CuAl2 (copper dialuminide) [I4/mcm], osmium diffusion via vacancies, occupying the Al lattice site, associated with a missing Al atom / r2SCAN meta-GGA / m_Os at the TS 0 Bohr magnetons / relaxation volume at the saddle point -12.0 Å3 / shortest Os–Al separation in the transition-state geometry 2.42 Å / shortest Os–Cu separation in the transition-state geometry 2.52 Å
hydroxylated wurtzite ZnO(0001) surface at a bridging OH coverage of 5.6 nm⁻², band of the O-H stretch of hydrogen-bonded OH bonded to Hf and Zn (one mode per cell) at the reacting site after the step O-H* + HfCl4 → O-HfCl3* + HCl, 1.1 nm² surface cell / r²SCAN+rVV10 (remark: not checked against measurements; the slab has an unscreened polarization field; the product may have lower forms) / IR intensity per cell with the field normal to the surface 20 km/mol
beta-trisilicon tetranitride, carbon-aluminum pair (C_Si–Al_Si), overall spin moment 2 μB when the defect charge is +1, 1 μB when it is 0 / HISS (remark: the same atoms are lower as another defect; a lower electronic state was found; such values missed their lab check) / relaxation energy in charge state +1, from the equilibrium geometry of charge state 0 0.93 eV / mean number of phonons emitted (Huang–Rhys factor) on relaxing in charge state +1 from the charge 0 geometry 16 / effective phonon energy at charge +1, +1/0 configuration coordinate 51 meV / relaxation energy in charge state 0, from the equilibrium geometry of charge state +1 1.05 eV / mean number of phonons emitted (Huang–Rhys factor) on relaxing in charge state 0 from the charge +1 geometry 18 / effective phonon energy at charge 0, +1/0 configuration coordinate 51 meV
adsorbed Sb monomer on Si(100)-(2×1) with one Cl at each end of every surface dimer / HSE06+D3(BJ)//r²SCAN+rVV10 (remark: not checked against measurements; the adatom is metastable, as it's lower once it enters or rearranges the surface) / adatom adsorption energy, E_ads = E(slab+atom) − E(slab) − E(atom) -0.226 eV
Al3Ru2 [I4/mmm], C bound to the Al vacancy, minimum-energy Al position, C coordination: 4 Ru + 1 Al / r2SCAN meta-GGA / energy quantum of the softest of the three localised carbon vibrations with the host held fixed 64 meV / second-lowest of the three local vibrational mode energies of C (host atoms fixed) 67 meV / highest C vibrational frequency ħω in the rigid-lattice approximation 67 meV
rutile GeO2 [P42/mnm], Ag on Ge's site, charge -1, spin 1, about D2h symmetry, nucleus: Ge with 6 O at 1.84 to 1.92 Å, 3.44 Å from the atom with the most spin, mean of 4 alike / HSE06 hybrid DFT (remark: the isotropic part lacks core polarization) / isotropic hyperfine coupling A_iso of the ⁷³Ge nucleus 0.47 MHz / anisotropic ⁷³Ge hyperfine coupling constant b (A∥ = a + 2b) -0.12 MHz
amorphous In-Ga-Zn-O (In:Ga:Zn = 2:3:1), O atom (neighbours Ga at 1.92 Å (which has 4 O), Ga at 2.15 Å (5 O), In at 2.17 Å (5 O), In at 2.26 Å (6 O)), no defects, quench #7 / LAK ΔSCF on r²SCAN geometries (remark: not checked against measurements; a learned potential made the glass) / oxygen 1s core-level binding energy minus its mean value in the film without defects 0.41 eV
reaction Co(Me-amd)2(g) + 5/4 SiH4(g) → Co(s) + 5/4 [CH3][N]1[SiH]2[N]([CH3])[C]12[CH3](g) + 3/2 CH2NH(g) + 3/2 CH4(g), Me-amd: N,N'-dimethylacetamidinate / ωB97M-V with measured sublimation enthalpies (remark: this method missed its lab check) / enthalpy of reaction at 298 K -0.25 eV